{"formula": "reaction SiCl2CH3* → SiClCH3* + Cl* on Si-terminated ZrSi2(021) (axes c < a < b)", "xc": "RPBE//rev-vdW-DF2", "remark": "not checked against measurements", "ΔE_rxn (species adsorbed separately) [eV]": -0.51}
{"formula": "the reaction Ir(CH2CHCH2)3* + H* → Ir(CH2CHCH2)2* + CH3CHCH2* on Ir(211)", "xc": "optB88-vdW//rev-vdW-DF2", "remark": "this method puts whole depositions too far uphill", "ΔE_rxn (species adsorbed separately) [eV]": -0.76}
{"formula": "reaction Al(Me-amd)(CH3)2* → Al(Me-amd)(CH3)* + CH3* on Ni(111)", "case": "Me-amd: N,N'-dimethylacetamidinate", "xc": "RPBE//rev-vdW-DF2", "remark": "this method puts whole depositions too far uphill", "ΔE_rxn (species adsorbed separately) [eV]": -0.12}
{"formula": "reaction Mo((CH3)3CN)2(C2H5)Cl* + H* → Mo((CH3)3CN)2Cl* + C2H6* on Mo(110)", "xc": "r2SCAN+rVV10//rev-vdW-DF2", "remark": "this method puts whole depositions too far uphill; a bond is so stretched that an adsorbate may be little more than its pieces", "ΔE_rxn (species adsorbed separately) [eV]": 0.37}
{"formula": "reaction Rh(Me-amd)(CO)2* → Rh(CH3NC(CH3)NCH2)(CO)2* + H* on Rh(111)", "case": "Me-amd: N,N'-dimethylacetamidinate", "xc": "rev-vdW-DF2", "remark": "this method puts whole depositions too far uphill; a bond is so stretched that an adsorbate may be little more than its pieces; a ligand is bound by another atom than usual", "ΔE_rxn (species adsorbed separately) [eV]": -0.28}
{"formula": "BBB(a) → B2(a) + B(a) on the Al-terminated (001) face of θ-CuAl2", "xc": "RPBE//rev-vdW-DF2", "remark": "not checked against measurements", "ΔE_rxn (species adsorbed separately) [eV]": 0.03}
{"formula": "bare W(110)", "case": "reaction Ru(tmm)(CO)3 → Ru(tmm)(CO)3* (between the inhibitors; Ru(tmm)(CO)3 = tricarbonyl(trimethylenemethane)ruthenium) at a full inhibitor layer of butanal (bound by butanal → C4H7O* + ½ H2; 4.0 per nm²), less one molecule per cell,, 1.48 nm² cell", "xc": "rev-vdW-DF2//r2SCAN+rVV10", "remark": "not checked against measurements; the inhibitors move aside, over an unknown barrier", "E(adsorbed products) − E(separated reactants) [eV]": -1.94}
{"formula": "methylated amorphous SiO2 (a model of SiOCH), with 2.8 Si-CH3 and 1.4 OH per nm², carrying the product of O-H* + Ru(cymene)(chd) → O-Ru(cymene)(chd·H)*", "case": "reaction Ru(cymene)(chd·H)* + H2 → RuH(cymene)(chd·H)* + H* (with that H on an atom that held the fragment), 1.45 nm² cell", "xc": "optB88-vdW//r2SCAN+rVV10", "remark": "not checked against measurements; a product has no bond to the surface, and might desorb; one patch of a glass that a learned potential made; other bonds change too; the slab may have a lower form", "E(adsorbed products) − E(separated reactants) [eV]": -0.50}